{"formula": "orthorhombic tridymite (SiO2)", "sg": "No. 20", "case": "+1.6% strain applied along the [100] axis", "xc": "SevenNet-l3i5+D3(BJ) (machine-learned potential)", "lowest optical phonon at the zone centre (negative if imaginary) [cm⁻¹]": 49.63}
{"formula": "L10 MnAl", "case": "in the unit cell of MnGa", "xc": "DFT (r2SCAN)", "net magnetic moment [μB/atom]": 1.35}
{"formula": "ordered Sn0.5Ge0.5O2", "sg": "No. 65", "case": "+1.5% uniaxial deformation along [100], cell otherwise fixed", "xc": "HSE06@PBE", "calculated band gap [eV]": 2.15}
{"formula": "InGa3Se3S", "sg": "P3m1", "xc": "r2SCAN+rVV10", "mean electron effective mass [m_e]": 0.15}
{"formula": "La3FeAl2O9", "sg": "No. 123", "case": "+2% strain applied along the [001] axis", "xc": "DFT (PBEsol)", "lattice constant a [Å]": 3.767, "lattice constant c [Å]": 11.64, "density [g/cm³]": 6.741, "mean distance to the nearest neighbour [Å]": 2.047, "shortest distance from Fe to its first shell of neighbours [Å]": 1.883, "longest distance from Fe to its first shell of neighbours [Å]": 1.979}
{"formula": "SiNi6Al", "sg": "P4/mmm", "xc": "MACE-MPA-0 (machine-learned potential)", "volume [Å³/atom]": 11.0}
{"formula": "Ba2SnTiO6", "sg": "No. 25", "xc": "DFT-LDA", "formation energy [eV/atom]": -3.03}
{"formula": "BaMg4La", "sg": "F-43m", "xc": "DFT (PBEsol)", "formation energy [eV/atom]": -0.07}